First-principles data

IrH(PF3)* → IrH* + PF3* on Al/Ir-terminated IrAl(110) by RPBE//rev-vdW-DF2 (remark: only an estimate, as no saddle converged) => intrinsic activation energy of the surface step, from the adsorbed reactant 1.29 eV
4H-silicon carbide (space group P6_3mc), boron atom occupying a silicon lattice site (BSi), 4H structure at 300 K, h site of the Si sublattice, defect charge -1, 1 × 10^20 defects per cm³, scattering by free carriers omitted, single-mode RTA by r²SCAN + T-matrix and Boltzmann transport (remark: this method missed its lab check on dopants that give free carriers; the defect's scattering is probably a little low) => phonon frequency at 50% thermal conductivity accumulation 4.4 THz, phonon mean free path (MFP) at which cumulative κ reaches 50% of the total 970 nm
non-crystalline Ta2O5 with 4.7 surface OH groups per square nanometer, reaction SiMe3(NMe2) → SiC5H15N(H)* (in which the surface's O-H bond parts, with what it took from the surface in brackets; SiMe3(NMe2) = (dimethylamino)trimethylsilane), in-plane cell area 1.27 nm² by ωB97M-V//r²SCAN+rVV10 (remark: not checked against measurements; one patch of a glass that a learned potential made; the slab has a lower form) => reaction energy from the separated reactants to the adsorbed products -1.42 eV
a 2-atom Al cluster on bare α-Al2O3(0001), lowest form found, unreacted with the surface by r²SCAN+rVV10 (remark: this method missed its lab check) => cluster binding energy per atom vs. separated adatoms on the surface (positive = bound) -0.12 eV, binding energy of one atom to the rest of the adsorbed cluster, relative to an isolated adatom (positive if bound) -0.24 eV, E_form per atom (vs. bulk metal) 0.97 eV, energy released per atom on forming the adsorbed cluster from free gas-phase atoms (positive if exothermic) 2.77 eV
low-density a-SiO2, one Cl2 molecule by PBE0-D3(BJ) on r²SCAN+rVV10 geometries (remark: not checked against measurements; the glass is a bond-switching model) => median lowest-site insertion energy E_ins (5 cells, free-gas reference, negative = bound) -0.50 eV
bare Cu(111), ordered monolayer of the carboxylic acid C13H23F3O2 (R-COOH → RCOO* + ½ H2, R = 12,12,12-trifluorododecyl) by optB88-vdW on rev-vdW-DF2 geometries (remark: not checked against measurements; a small difference, which magnifies errors) => ΔE per added molecule (3.04 → 3.64 molecules/nm², ΔE < 0 favorable) -2.0 eV, ΔE per added molecule (3.64 → 4.55 molecules/nm², ΔE < 0 favorable) -2.6 eV
a 5-atom W cluster on Rh(111), unreacted with the surface by r²SCAN+rVV10 (remark: this method missed its lab check; rests on an intact structure that is metastable against reacting with the surface; the slab's magnetism may be an artefact) => energy of the heaped or upright form less the flat-lying form 0.88 eV
self-diffusion along the symmetrical Σ9 (221)[1-10] tilt boundary in face-centered cubic iridium by RPBE (remark: the same calculation in r2SCAN missed its lab check) => activation energy for diffusion along [1-10] (including any defect formation energy) 2.57 eV, activation energy for diffusion along [11-4] (including any defect formation energy) 2.67 eV, change in diffusion activation energy from bulk to boundary (direction of lowest activation energy) -1.50 eV
non-crystalline TiO2 with 4.1 surface OH groups per square nanometer, reaction O-H* + Ru(tmm)(CO)3 → O-Ru(CO)3(tmm·H)* (Ru(tmm)(CO)3 = tricarbonyl(trimethylenemethane)ruthenium) at a full inhibitor layer of aniline (bound by aniline + OH* → C6H6N* + H2O; 2.7 per nm²), 1.46 nm² supercell, gas pressure 10 Pa by transition-state theory on r²SCAN+rVV10 (remark: not checked against measurements; an unconfirmed saddle; one patch of a glass that a learned potential made; other bonds change too; with estimated vibrations) => log10 kr (reverse reaction, kr in s⁻¹) at 250 °C -4.2
gaseous CuH2, name: copper dihydride by r²SCAN-D4//ωB97X-D3(BJ) (remark: not checked against measurements) => vertical ionisation energy (VIE) 9.83 eV, vertical electron detachment energy of the anion 2.73 eV
cobalt (space group P6_3/mmc), suspended 0.43 nm diameter [10-10]-oriented nanowire, 6 atoms in one repeat length by PBEsol (remark: a lower magnetic state may have been missed) => maximum atomic magnetic moment 1.97 μ_B, minimum atomic magnetic moment m_min (negative when opposite to the largest moment) 1.78 μ_B, sum of local magnetic moments per 6-atom cell 11.44 μ_B
loss of one H atom from adsorbed CHCHCCHO to the Ru(10-15) surface, leaving CHCHCCO* and H* by optB88-vdW//rev-vdW-DF2 (remark: the same calculation in rev-vdW-DF2 missed its lab check) => intrinsic activation energy of the surface step, from the adsorbed reactant 0.82 eV
(111)-oriented CoSi2 with a bare surface ending in the atomic planes Si, Co, Si, surface Si atom (bonded to 4 Co and 2 Si, and to Ta of the adsorbate; 1.5 Å below the adsorbate-free surface's top heavy atom) beside reacted TaCl5 (split into Cl3Ta (on Co and Si), Cl (on Si) and Cl (on Co and Si)), at a coverage of 0.91/nm² by r²SCAN+rVV10 (remark: other products may be lower) => minimum Si–Co bond length 2.22 Å, max. Si-Co bond distance 2.36 Å, bond length d(Si-Si) 2.55 Å, r(Si_surf–Ta_ads) 2.65 Å
the gas-phase ion-pair formation e⁻ + Zn(SiMe3)2 → Zn(SiMe3)⁺ + SiMe3⁻ + e⁻ by r²SCAN-D4//ωB97X-D3(BJ) (remark: not checked against measurements) => reaction threshold energy from thermochemistry at 0 K 7.88 eV
vitreous MgAl2O4, reaction Al-O + H2O → Al-OH + H-O of one molecule with one Al-O bond, for cleavage of an individual 1.84 Å Al–O bond chosen for a low-lying transition state, target Al bearing 5 O, departing O shared by 2 Al and 1 Mg at 94° and 141° to that bond by r²SCAN+rVV10 (remark: this method missed its lab check on reaction energies; a learned potential made the glass; other bonds change too; the search is unsure in glasses with a metal) => G(products) − G(reactants) at 25 °C with each gas at 1 bar -0.16 eV, G(products) − G(reactants) at 400 °C with each gas at 1 bar 0.45 eV, G(products) − G(reactants) at 900 °C with each gas at 1 bar 1.23 eV
HfSiO4 (space group I41/amd), P on Si's site next to interstitial H, charge 0, Cs symmetry, local vibrational mode: the 2nd highest of 6, a bend or wag of H across its bond to P by r2SCAN => harmonic vibrational frequency 1534 1/cm, ω_harm (¹⁶O→¹⁸O, one O at 1.63 Å from defect P) 1532 1/cm
zinc blende GeSi, sulfur atom occupying a silicon lattice site (SSi), atomically ordered alloy, net charge +2, point symmetry -43m by PBEsol at r²SCAN's lattice => average distance between the defect S and its 4 neighbouring Ge atoms in a supercell of 64 lattice sites sampled at a single k-point 2.508 Å
rutile magnesium fluoride (space group P4_2/mnm), oxygen interstitial (O_i) by DD-RSH-CAM (remark: a lower state may be missing; the carriers may be the host's own; a charge may not be stable; this method missed its lab check) => highest stable defect charge state 2 e
gas-phase reaction [RhCl(CO)2]2 → 2 RhCl(CO)2 by a collision-limit estimate on r²SCAN-D4//PBE0-D3(BJ) (remark: not checked against measurements) => log10 k∞ (s⁻¹), upper bound, 200 °C -5.0, log10 k∞ (s⁻¹), upper bound, 300 °C -0.6, log10 k∞ (s⁻¹), upper bound, 400 °C 2.5
gas-phase reaction Si(CH3)3(NHSi(CH3)3) + Si(OH)(OSiH3)3 → Si(OH)(CH3)3 + Si(CH3)3(NHSi(OSiH3)3), second reactant: a molecular model of a lone silanol; surface modeled: silica by PW6B95-D3(BJ)//ωB97X-D3(BJ) (remark: not checked against measurements) => molar reaction enthalpy ΔrH at T = 298 K -10.9 kJ mol⁻¹
GeH4 + CH3 → GeH3 + CH4 TS (abstraction, gas phase), reaction path with spin multiplicity 2 by ωB97X-D3(BJ) => Ge···H separation in the bond undergoing cleavage 1.62 Å, Mayer bond order for the Ge-H bond being cleaved 0.77, forming C–H bond length 1.68 Å, Mayer's bond order for the nascent carbon-hydrogen bond 0.23
amorphous In-Ga-Zn oxide (In:Ga:Zn = 2:2:1), H atom (neighbours In at 1.84 Å (which has 5 O), In at 1.90 Å (5 O); nearest O at 2.52 and 2.56 Å) at interstitial H (charge -1; as H on metal; nearest metals In at 1.8 Å, In at 1.9 Å, Ga at 2.7 Å, Ga at 3.2 Å and In at 3.4 Å) by HSE06 on r²SCAN geometries (remark: such values missed their lab check, which had only other elements; a learned potential made the glass; usually not the lowest form at this charge) => ²H quadrupole coupling C_Q (eQV_zz/h) 0.065 MHz, EFG asymmetry parameter η 0.31
antipolar o-HfO2 (Pbca), polar-phase (011) in-plane lattice, ε∥ = -3%, this phase in its lowest-energy epitaxial orientation by HSE06 on r²SCAN+rVV10 geometries (remark: not checked against measurements) => computed band-gap energy 6.1 eV
diamond-cubic germanium (space group Fd-3m), lithium interstitial (Li_i), lowest-energy structure on the migration pathway by HSE06 (remark: the same calculation in r2SCAN missed its lab check) => triply degenerate eigenvalue of the elastic dipole tensor (q = +1, EF = Ev, > 0 for dilatation of the crystal) 3.8 eV
gas-phase dissociation AsH2(OEt)⁺ → AsH2⁺ + OEt by ωB97M-V//ωB97X-D3(BJ) (remark: not checked against measurements; a structure keeps a stray imaginary mode) => 0 K dissociation energy 3.02 eV
Si2Cl6/HfSi(210) (Si termination, lattice parameters b < c < a) by detailed balance with unit sticking on r²SCAN+rVV10//rev-vdW-DF2 (remark: the same calculation in rev-vdW-DF2 missed its lab check on binding energies; a pose with a barely broken bond is lower; some starts fell apart, so it may be short-lived) => log10(kd/s⁻¹) for desorption at 200 °C 2.5, log10(kd/s⁻¹) for desorption at 300 °C 5.0, log10(kd/s⁻¹) for desorption at 400 °C 6.8
MgO (space group Fm-3m), Ag on Mg's site, in its lowest form at each charge by DD-r²SCAN (remark: not checked against measurements) => defect relaxation volume in charge state +1 at EF = E_VBM 5.3 Å3, ΔV_rel (q = +1, EF = EC) 15.7 Å3
layered hexagonal Al0.67Sc0.33N alloyed with B (16.7% of the cation sublattice), flat layers imposed, Al24Sc16B8N48 SQS supercell, one configuration, coherent with wurtzite (0001) at -3% biaxial strain by LDA (remark: not checked against measurements) => energy difference from the wurtzite film, E − E_film(wurtzite) 245.5 meV per formula unit
adsorbed (CH3)2NNH2 on Hf/N-terminated HfN(100) by rev-vdW-DF2 (remark: this method missed its lab check on binding energies; the program warned about an electronic state) => Gibbs free energy change on adsorption (harmonic) at 200 °C and 10 Pa -0.05 eV, Gibbs free energy change on adsorption (harmonic) at 300 °C and 10 Pa 0.23 eV, Gibbs free energy change on adsorption (harmonic) at 400 °C and 10 Pa 0.50 eV
β-Si3N4(0001) slab capped with 6.0 NH2/nm² and 6.0 NH/nm², etch step (*N)2ZrF2 + HF(g) + H2O(g) → (*N)ZrF3 + *NH + H2O(g) (HF breaking the Zr-N back bond, with H2O as the proton's relay; once the site has reacted with 1 HF; Zr in place of the reacting Si atom; the site also has a dative bond to *NH; the site also has a dative bond to *NH2), A_cell = 1.50 nm² by r²SCAN+rVV10 (remark: not checked against measurements; other bonds change too) => ΔE_rxn (separated reactants → separated products, best site found) -1.42 eV
pre-reaction complex for the gas-phase abstraction reaction IrCl(CO)3 + H → Ir(CO)3 + HCl, calculated as a doublet by PW6B95-D3(BJ)//ωB97X-D3(BJ) (remark: not checked against measurements; strong spin-orbit coupling is left out) => relative enthalpy ΔH at 298 K (isolated reactants taken as zero) -144.8 kJ mol⁻¹
a 5-layer stack of BN in Ab Ba Cb Bc Cb stacking, sites lettered from the bottom, anions in capitals by r²SCAN+rVV10 (remark: not checked against measurements) => mean electrostatic potential at the atomic positions in layer 2 referenced to that in layer 1 (bottom layer counted first) 22.4 mV, upward e⁻ transfer (layer 1 → layer 2) -0.17 ×10¹² cm⁻², mean electrostatic potential at the atomic positions in layer 3 referenced to that in layer 2 (bottom layer counted first) -118.6 mV, upward e⁻ transfer (layer 2 → layer 3) 3.24 ×10¹² cm⁻², mean electrostatic potential at the atomic positions in layer 4 referenced to that in layer 3 (bottom layer counted first) -2.7 mV, upward e⁻ transfer (layer 3 → layer 4) -0.01 ×10¹² cm⁻²